Relaxed structures from a DFT study of Ni at the (20-21)[1-210] symmetric tilt grain boundary in hcp Ru

They can include metastable forms and reference structures, such as a clean host or a free molecule. Learned potentials proposed many of the starting structures, and made any amorphous part.

A periodic cell (NiRu131), relaxed in r2SCAN with the first 18 atoms held:
132
Lattice="8.1123 0 0 -4.0562 8.8405 0 0 0 25.0707" pbc="T T T"
Ru 1.352 1.648 0
Ru 4.056 1.648 0
Ru 6.76 1.648 0
Ru -1.352 8.221 0
Ru 1.352 8.221 0
Ru 4.056 8.221 0
Ru -1.352 4.112 1.175
Ru 1.352 4.112 1.175
Ru 4.056 4.112 1.175
Ru -2.704 6.351 1.331
Ru 0 6.351 1.331
Ru 2.704 6.351 1.331
Ru -2.704 6.351 23.74
Ru 0 6.351 23.74
Ru 2.704 6.351 23.74
Ru -1.352 4.112 23.895
Ru 1.352 4.112 23.895
Ru 4.056 4.112 23.895
Ru 1.349 0.004 2.207
Ru 4.053 0.004 2.207
Ru 6.757 0.004 2.206
Ru 0 2.248 2.37
Ru 2.704 2.248 2.372
Ru 5.408 2.248 2.372
Ru -0.001 4.715 3.391
Ru 2.703 4.715 3.391
Ru 5.407 4.715 3.391
Ru -1.353 6.995 3.522
Ru 1.351 6.996 3.522
Ru 4.056 6.995 3.522
Ru -0.003 0.615 4.487
Ru 2.701 0.616 4.487
Ru 5.405 0.616 4.487
Ru 1.354 2.867 4.666
Ru 4.056 2.865 4.663
Ru 6.758 2.866 4.667
Ru -1.356 5.355 5.62
Ru 1.348 5.355 5.62
Ru 4.052 5.352 5.623
Ru -2.703 7.614 5.81
Ru 0.001 7.613 5.811
Ru 2.704 7.615 5.81
Ru 1.348 1.233 6.736
Ru 4.053 1.235 6.739
Ru 6.757 1.233 6.737
Ru 0.001 3.493 6.922
Ru 2.699 3.497 6.935
Ru 5.415 3.497 6.935
Ru -2.707 5.983 7.879
Ru -0.002 5.979 7.879
Ru 2.701 5.983 7.879
Ru -1.353 8.232 8.063
Ru 1.353 8.232 8.063
Ru 4.057 8.228 8.058
Ru -0.003 1.855 9.016
Ru 2.701 1.857 9.029
Ru 5.406 1.857 9.029
Ru -1.349 4.135 9.154
Ru 1.347 4.135 9.153
Ru 4.055 4.132 9.16
Ru -1.352 6.605 10.179
Ru 1.346 6.604 10.178
Ru 4.053 6.606 10.17
Ru 1.353 0.005 10.333
Ru 4.056 0.005 10.335
Ru 6.758 0.004 10.333
Ru 1.328 2.499 11.224
Ru 4.051 2.489 11.215
Ru 6.775 2.499 11.224
Ni -0.001 4.733 11.278
Ru 2.693 4.731 11.358
Ru 5.417 4.731 11.358
Ru -0.002 0.605 12.538
Ru 2.699 0.615 12.535
Ru 5.409 0.615 12.535
Ru -0.005 7.15 12.511
Ru -2.71 7.187 12.528
Ru 2.701 7.188 12.529
Ru -0.001 4.701 13.646
Ru 2.717 4.713 13.704
Ru 5.393 4.713 13.705
Ru 1.35 2.472 13.865
Ru 4.052 2.474 13.868
Ru 6.755 2.472 13.864
Ru -2.701 8.814 14.738
Ru -0.001 8.819 14.731
Ru 2.698 8.815 14.737
Ru -1.346 6.569 14.882
Ru 1.342 6.57 14.881
Ru 4.054 6.574 14.902
Ru -1.349 4.118 15.895
Ru 1.346 4.118 15.895
Ru 4.054 4.114 15.925
Ru -0.002 1.833 16.047
Ru 2.702 1.838 16.053
Ru 5.405 1.838 16.053
Ru -1.353 8.215 17.008
Ru 1.35 8.215 17.007
Ru 4.055 8.216 17.014
Ru -2.704 5.965 17.187
Ru -0.003 5.964 17.184
Ru 2.698 5.965 17.187
Ru 0 3.478 18.144
Ru 2.702 3.479 18.147
Ru 5.41 3.479 18.147
Ru 1.349 1.219 18.334
Ru 4.053 1.218 18.334
Ru 6.757 1.219 18.334
Ru -2.703 7.602 19.262
Ru 0 7.602 19.262
Ru 2.703 7.603 19.262
Ru -1.355 5.343 19.448
Ru 1.348 5.343 19.448
Ru 4.053 5.344 19.446
Ru 1.351 2.857 20.405
Ru 4.056 2.857 20.404
Ru 6.761 2.857 20.405
Ru -0.002 0.605 20.585
Ru 2.702 0.606 20.585
Ru 5.406 0.607 20.585
Ru -1.353 6.989 21.549
Ru 1.35 6.989 21.549
Ru 4.055 6.988 21.548
Ru -0.001 4.71 21.679
Ru 2.703 4.709 21.679
Ru 5.407 4.709 21.678
Ru -0.001 2.245 22.702
Ru 2.703 2.246 22.701
Ru 5.407 2.245 22.701
Ru 1.35 0 22.863
Ru 4.054 0.001 22.863
Ru 6.758 0 22.863

A periodic cell (NiRu131), relaxed in r2SCAN with the first 18 atoms held:
132
Lattice="8.1123 0 0 -4.0562 8.8405 0 0 0 25.0707" pbc="T T T"
Ru 1.352 1.648 0
Ru 4.056 1.648 0
Ru 6.76 1.648 0
Ru -1.352 8.221 0
Ru 1.352 8.221 0
Ru 4.056 8.221 0
Ru -1.352 4.112 1.175
Ru 1.352 4.112 1.175
Ru 4.056 4.112 1.175
Ru -2.704 6.351 1.331
Ru 0 6.351 1.331
Ru 2.704 6.351 1.331
Ru -2.704 6.351 23.74
Ru 0 6.351 23.74
Ru 2.704 6.351 23.74
Ru -1.352 4.112 23.895
Ru 1.352 4.112 23.895
Ru 4.056 4.112 23.895
Ru 1.349 0 2.207
Ru 4.053 0.001 2.209
Ru 6.758 0.001 2.209
Ru 0 2.245 2.368
Ru 2.704 2.246 2.368
Ru 5.408 2.245 2.369
Ru -0.002 4.71 3.39
Ru 2.703 4.71 3.39
Ru 5.407 4.707 3.389
Ru -1.353 6.989 3.521
Ru 1.351 6.99 3.523
Ru 4.056 6.989 3.521
Ru -0.003 0.608 4.485
Ru 2.701 0.607 4.485
Ru 5.405 0.608 4.482
Ru 1.352 2.858 4.662
Ru 4.056 2.856 4.668
Ru 6.76 2.856 4.668
Ru -1.354 5.346 5.62
Ru 1.348 5.346 5.619
Ru 4.051 5.346 5.62
Ru -2.704 7.603 5.807
Ru 0.001 7.609 5.81
Ru 2.704 7.608 5.81
Ru 1.348 1.22 6.736
Ru 4.044 1.227 6.748
Ru 6.765 1.227 6.748
Ru 0.005 3.48 6.921
Ru 2.701 3.48 6.92
Ru 5.409 3.485 6.921
Ru -2.707 5.966 7.879
Ru 0 5.967 7.876
Ru 2.698 5.967 7.877
Ru -1.353 8.212 8.06
Ru 1.352 8.214 8.061
Ru 4.058 8.212 8.06
Ru -0.003 1.837 9.013
Ru 2.702 1.838 9.012
Ru 5.404 1.84 9.021
Ru -1.349 4.119 9.147
Ru 4.049 4.119 9.146
Ru 1.351 4.118 9.171
Ru -1.355 6.574 10.179
Ru 1.349 6.579 10.176
Ru 4.053 6.574 10.179
Ru -2.704 8.827 10.346
Ru -0.001 8.828 10.328
Ru 2.703 8.828 10.329
Ni 1.345 2.465 11.203
Ru 4.044 2.479 11.199
Ru 6.76 2.48 11.2
Ru 0.004 4.708 11.355
Ru 2.696 4.708 11.355
Ru 5.407 4.713 11.364
Ru -0.006 0.623 12.521
Ru 2.707 0.623 12.522
Ru 5.406 0.613 12.533
Ru -2.709 7.194 12.531
Ru -0.008 7.19 12.534
Ru 2.703 7.19 12.534
Ru -0.003 4.735 13.715
Ru 2.704 4.734 13.714
Ru 5.407 4.73 13.716
Ru 1.348 2.492 13.832
Ru 4.053 2.486 13.858
Ru 6.755 2.486 13.858
Ru -2.705 8.837 14.727
Ru -0.003 8.837 14.731
Ru 2.706 8.837 14.731
Ru -1.355 6.598 14.903
Ru 1.351 6.598 14.901
Ru 4.055 6.598 14.903
Ru -1.353 4.128 15.918
Ru 1.351 4.129 15.913
Ru 4.055 4.127 15.918
Ru 5.406 1.845 16.049
Ru 0.002 1.851 16.036
Ru 2.698 1.851 16.036
Ru -1.353 8.231 17.011
Ru 1.35 8.229 17.014
Ru 4.054 8.231 17.011
Ru -2.707 5.979 17.193
Ru -0.003 5.978 17.192
Ru 2.701 5.978 17.192
Ru 0 3.488 18.146
Ru 2.704 3.489 18.147
Ru 5.409 3.489 18.149
Ru 1.349 1.231 18.333
Ru 4.053 1.23 18.333
Ru 6.757 1.23 18.334
Ru -2.704 7.612 19.263
Ru 0 7.612 19.262
Ru 2.705 7.612 19.262
Ru 1.349 5.352 19.45
Ru -1.355 5.353 19.451
Ru 4.052 5.352 19.451
Ru 1.352 2.864 20.406
Ru 4.056 2.863 20.406
Ru 6.76 2.863 20.406
Ru -0.001 0.614 20.584
Ru 2.702 0.614 20.584
Ru 5.407 0.613 20.584
Ru -1.353 6.994 21.55
Ru 1.351 6.994 21.55
Ru 4.055 6.994 21.55
Ru -0.001 4.714 21.68
Ru 2.703 4.714 21.68
Ru 5.407 4.714 21.679
Ru -0.001 2.247 22.701
Ru 2.703 2.248 22.701
Ru 5.407 2.248 22.7
Ru 1.35 0.004 22.864
Ru 4.054 0.003 22.864
Ru 6.758 0.003 22.864

A periodic cell (NiRu131), relaxed in r2SCAN with the first 18 atoms held:
132
Lattice="8.1123 0 0 -4.0562 8.8405 0 0 0 25.0707" pbc="T T T"
Ru 1.352 1.648 0
Ru 4.056 1.648 0
Ru 6.76 1.648 0
Ru -1.352 8.221 0
Ru 1.352 8.221 0
Ru 4.056 8.221 0
Ru -1.352 4.112 1.175
Ru 1.352 4.112 1.175
Ru 4.056 4.112 1.175
Ru -2.704 6.351 1.331
Ru 0 6.351 1.331
Ru 2.704 6.351 1.331
Ru -2.704 6.351 23.74
Ru 0 6.351 23.74
Ru 2.704 6.351 23.74
Ru -1.352 4.112 23.895
Ru 1.352 4.112 23.895
Ru 4.056 4.112 23.895
Ru 1.349 0.003 2.206
Ru 4.053 0.002 2.206
Ru 6.758 0.003 2.206
Ru 0 2.247 2.369
Ru 2.704 2.247 2.368
Ru 5.408 2.247 2.368
Ru -0.001 4.713 3.39
Ru 2.703 4.713 3.391
Ru 5.407 4.713 3.39
Ru -1.353 6.993 3.521
Ru 1.352 6.993 3.521
Ru 4.055 6.992 3.52
Ru -0.003 0.611 4.483
Ru 2.701 0.612 4.483
Ru 5.405 0.612 4.483
Ru 1.353 2.862 4.662
Ru 4.056 2.862 4.661
Ru 6.76 2.863 4.662
Ru 4.052 5.349 5.616
Ru -1.356 5.351 5.619
Ru 1.348 5.351 5.619
Ru -2.704 7.608 5.81
Ru 0.001 7.609 5.804
Ru 2.705 7.608 5.81
Ru 1.349 1.228 6.733
Ru 4.053 1.229 6.731
Ru 6.756 1.229 6.733
Ru 0.001 3.486 6.92
Ru 2.705 3.491 6.924
Ru 5.41 3.491 6.924
Ru -2.7 5.98 7.889
Ru -0.002 5.973 7.879
Ru 2.695 5.98 7.889
Ru -1.35 8.228 8.052
Ru 1.351 8.228 8.053
Ru 4.057 8.228 8.056
Ru -0.003 1.84 9.02
Ru 2.704 1.845 9.017
Ru 5.402 1.845 9.017
Ru -1.351 4.116 9.151
Ru 1.349 4.116 9.15
Ru 4.055 4.119 9.155
Ru -1.354 6.591 10.159
Ru 1.349 6.591 10.16
Ru 4.053 6.59 10.172
Ru -2.701 8.834 10.331
Ru 0 8.835 10.343
Ru 2.701 8.834 10.331
Ru 1.35 2.481 11.211
Ru 4.051 2.478 11.215
Ru 6.753 2.481 11.211
Ru -0.001 4.733 11.388
Ru 2.701 4.727 11.357
Ru 5.409 4.727 11.356
Ru 0 0.609 12.536
Ru 2.692 0.603 12.536
Ru 5.418 0.604 12.536
Ru -2.71 7.179 12.535
Ni -0.005 7.176 12.534
Ru 2.702 7.18 12.534
Ru 0 4.736 13.684
Ru 2.702 4.73 13.716
Ru 5.41 4.729 13.716
Ru 1.352 2.482 13.859
Ru 4.053 2.48 13.854
Ru 6.755 2.482 13.858
Ru -2.701 8.835 14.739
Ru 0.001 8.837 14.728
Ru 2.7 8.835 14.74
Ru -1.352 6.593 14.913
Ru 1.35 6.593 14.912
Ru 4.055 6.592 14.9
Ru -1.35 4.117 15.92
Ru 1.35 4.117 15.921
Ru 4.056 4.119 15.916
Ru -0.001 1.841 16.05
Ru 2.706 1.846 16.052
Ru 5.404 1.847 16.053
Ru -1.351 8.23 17.02
Ru 1.35 8.23 17.019
Ru 4.056 8.229 17.016
Ru -2.699 5.982 17.182
Ru -0.001 5.975 17.192
Ru 2.697 5.982 17.182
Ru 2.705 3.493 18.147
Ru 5.41 3.493 18.147
Ru 0.001 3.487 18.152
Ru 1.351 1.23 18.337
Ru 4.054 1.23 18.339
Ru 6.757 1.23 18.337
Ru -2.704 7.61 19.261
Ru 0.001 7.611 19.267
Ru 2.705 7.61 19.262
Ru -1.354 5.352 19.451
Ru 1.35 5.352 19.452
Ru 4.054 5.35 19.454
Ru 1.353 2.863 20.409
Ru 4.057 2.864 20.41
Ru 6.76 2.863 20.409
Ru -0.001 0.612 20.587
Ru 2.703 0.613 20.587
Ru 5.407 0.613 20.587
Ru -1.353 6.994 21.551
Ru 1.352 6.994 21.551
Ru 4.056 6.993 21.551
Ru 0 4.714 21.68
Ru 2.704 4.714 21.68
Ru 5.408 4.714 21.679
Ru -0.001 2.248 22.701
Ru 2.703 2.248 22.702
Ru 5.408 2.248 22.702
Ru 1.35 0.003 22.865
Ru 4.054 0.002 22.865
Ru 6.759 0.003 22.865

A periodic cell (NiRu131), relaxed in r2SCAN with the first 18 atoms held:
132
Lattice="8.1123 0 0 -4.0562 8.8405 0 0 0 25.0707" pbc="T T T"
Ru 1.352 1.648 0
Ru 4.056 1.648 0
Ru 6.76 1.648 0
Ru -1.352 8.221 0
Ru 1.352 8.221 0
Ru 4.056 8.221 0
Ru -1.352 4.112 1.175
Ru 1.352 4.112 1.175
Ru 4.056 4.112 1.175
Ru -2.704 6.351 1.331
Ru 0 6.351 1.331
Ru 2.704 6.351 1.331
Ru -2.704 6.351 23.74
Ru 0 6.351 23.74
Ru 2.704 6.351 23.74
Ru -1.352 4.112 23.895
Ru 1.352 4.112 23.895
Ru 4.056 4.112 23.895
Ru 1.349 0.001 2.207
Ru 4.053 0.001 2.208
Ru 6.757 0.002 2.207
Ru -0.002 2.246 2.37
Ru 2.705 2.246 2.37
Ru 5.408 2.244 2.365
Ru 0 4.711 3.389
Ru 2.702 4.711 3.389
Ru 5.407 4.708 3.393
Ru -1.352 6.99 3.521
Ru 1.351 6.988 3.523
Ru 4.054 6.99 3.521
Ru -0.003 0.608 4.485
Ru 2.701 0.608 4.485
Ru 5.405 0.608 4.487
Ru 1.352 2.86 4.663
Ru 4.049 2.866 4.677
Ru 6.768 2.867 4.676
Ru -1.355 5.348 5.62
Ru 1.348 5.343 5.624
Ru 4.052 5.348 5.62
Ru -2.704 7.601 5.808
Ru -0.001 7.604 5.811
Ru 2.706 7.604 5.811
Ru 1.348 1.228 6.731
Ru 4.051 1.223 6.73
Ru 6.757 1.223 6.731
Ru 0.003 3.486 6.93
Ru 2.704 3.486 6.929
Ru 5.409 3.478 6.919
Ru -2.707 5.977 7.871
Ru 0.007 5.974 7.887
Ru 2.69 5.973 7.888
Ru -1.351 8.222 8.055
Ru 1.352 8.221 8.053
Ru 4.055 8.22 8.055
Ru 0.002 1.833 9.026
Ru 2.696 1.833 9.026
Ru 5.405 1.843 9.007
Ru -1.363 4.125 9.145
Ni 1.351 4.113 9.113
Ru 4.064 4.125 9.145
Ru 1.349 6.597 10.144
Ru -1.353 6.581 10.172
Ru 4.052 6.582 10.172
Ru -2.705 8.83 10.33
Ru -0.002 8.835 10.325
Ru 2.704 8.835 10.324
Ru 1.347 2.499 11.172
Ru 4.055 2.479 11.197
Ru 6.75 2.48 11.197
Ru 0.034 4.701 11.328
Ru 2.667 4.702 11.326
Ru 5.406 4.719 11.366
Ru 0.003 0.625 12.529
Ru 2.698 0.625 12.529
Ru 5.407 0.615 12.532
Ru -2.709 7.197 12.53
Ru -0.006 7.195 12.522
Ru 2.701 7.194 12.522
Ru -0.009 4.741 13.686
Ru 2.711 4.741 13.686
Ru 5.408 4.736 13.707
Ru 1.349 2.495 13.85
Ru 4.051 2.494 13.855
Ru 6.758 2.494 13.854
Ru 1.351 0.001 14.734
Ru 4.056 0.002 14.734
Ru 6.759 0.002 14.734
Ru -1.353 6.6 14.898
Ru 1.351 6.596 14.891
Ru 4.054 6.6 14.898
Ru -1.35 4.131 15.914
Ru 1.351 4.131 15.902
Ru 4.052 4.131 15.914
Ru -0.001 1.852 16.048
Ru 2.702 1.853 16.048
Ru 5.407 1.852 16.045
Ru -1.352 8.232 17.013
Ru 1.351 8.232 17.01
Ru 4.055 8.232 17.013
Ru -2.706 5.981 17.188
Ru -0.001 5.981 17.188
Ru 2.7 5.981 17.188
Ru 0.001 3.493 18.145
Ru 2.705 3.493 18.145
Ru 5.409 3.493 18.144
Ru 1.349 1.234 18.334
Ru 4.053 1.233 18.333
Ru 6.758 1.233 18.333
Ru -2.703 7.615 19.261
Ru 0.001 7.615 19.262
Ru 2.705 7.615 19.261
Ru -1.354 5.355 19.448
Ru 1.349 5.354 19.449
Ru 4.053 5.355 19.448
Ru 1.352 2.866 20.405
Ru 4.056 2.866 20.405
Ru 6.761 2.866 20.405
Ru -0.002 0.615 20.584
Ru 2.703 0.615 20.584
Ru 5.407 0.615 20.585
Ru -1.353 6.995 21.549
Ru 1.351 6.996 21.549
Ru 4.055 6.995 21.549
Ru -0.001 4.716 21.679
Ru 2.703 4.716 21.679
Ru 5.407 4.715 21.679
Ru -0.001 2.249 22.7
Ru 2.703 2.249 22.7
Ru 5.408 2.249 22.7
Ru 1.35 0.004 22.865
Ru 4.054 0.004 22.864
Ru 6.758 0.004 22.864

A periodic cell (NiRu131), relaxed in r2SCAN with the first 18 atoms held:
132
Lattice="8.1123 0 0 -4.0562 8.8405 0 0 0 25.0707" pbc="T T T"
Ru 1.352 1.648 0
Ru 4.056 1.648 0
Ru 6.76 1.648 0
Ru -1.352 8.221 0
Ru 1.352 8.221 0
Ru 4.056 8.221 0
Ru -1.352 4.112 1.175
Ru 1.352 4.112 1.175
Ru 4.056 4.112 1.175
Ru -2.704 6.351 1.331
Ru 0 6.351 1.331
Ru 2.704 6.351 1.331
Ru -2.704 6.351 23.74
Ru 0 6.351 23.74
Ru 2.704 6.351 23.74
Ru -1.352 4.112 23.895
Ru 1.352 4.112 23.895
Ru 4.056 4.112 23.895
Ru 1.349 0.003 2.207
Ru 4.053 0.004 2.206
Ru 6.757 0.002 2.207
Ru 0 2.247 2.369
Ru 2.704 2.249 2.369
Ru 5.408 2.248 2.369
Ru -0.001 4.715 3.39
Ru 2.702 4.716 3.391
Ru 5.407 4.716 3.391
Ru -1.353 6.995 3.522
Ru 1.352 6.995 3.522
Ru 4.056 6.994 3.521
Ru -0.003 0.612 4.487
Ru 2.702 0.615 4.484
Ru 5.404 0.615 4.484
Ru 1.353 2.865 4.662
Ru 4.056 2.865 4.664
Ru 6.759 2.866 4.662
Ru -1.355 5.354 5.62
Ru 1.348 5.355 5.62
Ru 4.053 5.355 5.625
Ru -2.696 7.62 5.82
Ru 0 7.614 5.807
Ru 2.697 7.62 5.819
Ru 1.349 1.236 6.731
Ru 4.053 1.229 6.735
Ru 6.756 1.236 6.731
Ru 0.001 3.489 6.92
Ru 2.701 3.491 6.922
Ru 5.412 3.49 6.922
Ru -2.706 5.98 7.877
Ru -0.003 5.985 7.88
Ru 2.699 5.98 7.876
Ru -1.348 8.236 8.067
Ru 1.348 8.236 8.066
Ru 4.056 8.228 8.053
Ru -0.004 1.86 9.006
Ru 2.706 1.862 9.025
Ru 5.399 1.862 9.025
Ru 4.055 4.127 9.145
Ru -1.357 4.132 9.153
Ru 1.354 4.133 9.153
Ru -1.342 6.6 10.192
Ru 1.337 6.599 10.192
Ru 4.053 6.586 10.163
Ru -2.723 8.838 10.319
Ni 0.001 8.837 10.304
Ru 2.722 8.837 10.319
Ru 1.343 2.483 11.201
Ru 4.051 2.468 11.189
Ru 6.758 2.483 11.201
Ru -0.001 4.723 11.368
Ru 2.708 4.726 11.358
Ru 5.4 4.727 11.357
Ru -0.002 0.609 12.529
Ru 2.715 0.596 12.501
Ru 5.394 0.597 12.501
Ru -2.71 7.182 12.528
Ru -0.005 7.173 12.533
Ru 2.7 7.182 12.527
Ru -0.001 4.709 13.718
Ru 2.702 4.713 13.708
Ru 5.408 4.713 13.708
Ru 1.354 2.469 13.855
Ru 4.052 2.466 13.851
Ru 6.75 2.468 13.856
Ru -2.699 8.825 14.725
Ru -0.001 8.82 14.724
Ru 2.697 8.825 14.724
Ru -1.354 6.578 14.901
Ru 1.349 6.578 14.902
Ru 4.054 6.582 14.896
Ru -1.355 4.111 15.92
Ru 1.352 4.11 15.92
Ru 4.055 4.112 15.916
Ru -0.002 1.832 16.043
Ru 2.703 1.831 16.046
Ru 5.405 1.832 16.046
Ru -1.354 8.216 17.01
Ru 1.351 8.216 17.01
Ru 4.055 8.217 17.007
Ru -2.707 5.966 17.19
Ru -0.003 5.966 17.189
Ru 2.701 5.966 17.19
Ru 0 3.478 18.147
Ru 2.705 3.479 18.148
Ru 5.408 3.479 18.148
Ru 1.349 1.22 18.333
Ru 4.053 1.22 18.335
Ru 6.757 1.22 18.333
Ru -2.704 7.603 19.261
Ru 0 7.603 19.262
Ru 2.704 7.603 19.261
Ru -1.356 5.344 19.45
Ru 1.349 5.344 19.45
Ru 4.053 5.344 19.451
Ru 1.352 2.857 20.406
Ru 4.056 2.857 20.407
Ru 6.76 2.857 20.407
Ru -0.002 0.606 20.584
Ru 2.702 0.607 20.584
Ru 5.407 0.607 20.584
Ru -1.354 6.989 21.549
Ru 1.351 6.99 21.549
Ru 4.055 6.989 21.549
Ru -0.001 4.71 21.68
Ru 2.703 4.71 21.68
Ru 5.407 4.71 21.68
Ru -0.001 2.245 22.701
Ru 2.703 2.245 22.702
Ru 5.407 2.245 22.702
Ru 1.35 0.001 22.863
Ru 4.054 0 22.864
Ru 6.758 0.001 22.864

A periodic cell (NiRu131), relaxed in r2SCAN with the first 18 atoms held:
132
Lattice="8.1123 0 0 -4.0562 8.8405 0 0 0 25.0707" pbc="T T T"
Ru 1.352 1.648 0
Ru 4.056 1.648 0
Ru 6.76 1.648 0
Ru -1.352 8.221 0
Ru 1.352 8.221 0
Ru 4.056 8.221 0
Ru -1.352 4.112 1.175
Ru 1.352 4.112 1.175
Ru 4.056 4.112 1.175
Ru -2.704 6.351 1.331
Ru 0 6.351 1.331
Ru 2.704 6.351 1.331
Ru -2.704 6.351 23.74
Ru 0 6.351 23.74
Ru 2.704 6.351 23.74
Ru -1.352 4.112 23.895
Ru 1.352 4.112 23.895
Ru 4.056 4.112 23.895
Ru 1.349 0.002 2.208
Ru 4.053 0.002 2.208
Ru 6.757 0.002 2.208
Ru 0 2.246 2.369
Ru 2.704 2.247 2.37
Ru 5.408 2.246 2.37
Ru -0.002 4.711 3.391
Ru 2.702 4.712 3.391
Ru 5.407 4.712 3.391
Ru -1.353 6.992 3.525
Ru 1.352 6.992 3.524
Ru 4.055 6.991 3.523
Ru -0.004 0.611 4.487
Ru 2.7 0.611 4.488
Ru 5.405 0.611 4.488
Ru 1.351 2.861 4.666
Ru 4.056 2.86 4.665
Ru 6.76 2.861 4.666
Ru 4.051 5.349 5.622
Ru -1.357 5.35 5.622
Ru 1.348 5.35 5.622
Ru -2.703 7.609 5.812
Ru 0 7.608 5.808
Ru 2.703 7.609 5.811
Ru 1.347 1.228 6.739
Ru 4.052 1.224 6.742
Ru 6.757 1.227 6.739
Ru 0 3.485 6.925
Ru 2.703 3.485 6.925
Ru 5.409 3.485 6.925
Ru -2.707 5.973 7.881
Ru -0.003 5.974 7.884
Ru 2.699 5.973 7.881
Ru -1.362 8.227 8.074
Ru 1.36 8.227 8.074
Ru 4.056 8.223 8.063
Ru -0.004 1.843 9.025
Ru 2.695 1.845 9.026
Ru 5.409 1.845 9.026
Ru -1.354 4.119 9.156
Ru 1.35 4.119 9.157
Ru 4.054 4.124 9.152
Ru -1.359 6.591 10.177
Ru 1.353 6.591 10.177
Ru 4.053 6.592 10.174
Ru -2.712 8.838 10.346
Ru -0.001 8.832 10.33
Ru 2.71 8.837 10.347
Ru 1.333 2.475 11.235
Ru 4.05 2.486 11.208
Ru 6.768 2.476 11.235
Ru -0.002 4.723 11.36
Ru 2.697 4.718 11.363
Ru 5.41 4.719 11.363
Ni -0.002 0.606 12.536
Ru 2.753 0.605 12.536
Ru 5.356 0.605 12.536
Ru -2.741 7.199 12.535
Ru -0.004 7.173 12.534
Ru 2.733 7.2 12.535
Ru 0 4.725 13.712
Ru 2.699 4.721 13.71
Ru 5.412 4.721 13.71
Ru 1.336 2.476 13.835
Ru 6.771 2.477 13.835
Ru 4.053 2.486 13.861
Ru -2.712 8.837 14.724
Ru -0.001 8.833 14.74
Ru 2.711 8.838 14.724
Ru -1.357 6.592 14.895
Ru 1.356 6.592 14.894
Ru 4.055 6.593 14.898
Ru -1.353 4.119 15.915
Ru 1.351 4.119 15.914
Ru 4.056 4.125 15.919
Ru -0.001 1.843 16.044
Ru 2.698 1.845 16.044
Ru 5.412 1.845 16.044
Ru -1.362 8.228 16.997
Ru 1.36 8.228 16.997
Ru 4.055 8.224 17.009
Ru -2.705 5.974 17.19
Ru -0.002 5.975 17.187
Ru 2.701 5.974 17.189
Ru 0.001 3.486 18.146
Ru 2.704 3.485 18.146
Ru 5.41 3.486 18.146
Ru 1.349 1.228 18.332
Ru 4.053 1.224 18.328
Ru 6.758 1.228 18.331
Ru -2.703 7.61 19.26
Ru 0.001 7.609 19.263
Ru 2.704 7.61 19.26
Ru 4.053 5.349 19.449
Ru -1.355 5.351 19.448
Ru 1.35 5.351 19.448
Ru 1.352 2.861 20.404
Ru 4.057 2.86 20.406
Ru 6.761 2.861 20.405
Ru -0.001 0.611 20.584
Ru 2.703 0.611 20.583
Ru 5.407 0.611 20.582
Ru -1.353 6.993 21.547
Ru 1.351 6.992 21.547
Ru 4.055 6.992 21.549
Ru -0.001 4.712 21.679
Ru 2.703 4.713 21.679
Ru 5.408 4.713 21.679
Ru -0.001 2.247 22.701
Ru 2.704 2.247 22.7
Ru 5.407 2.247 22.7
Ru 1.35 0.002 22.863
Ru 4.054 0.002 22.863
Ru 6.758 0.002 22.863
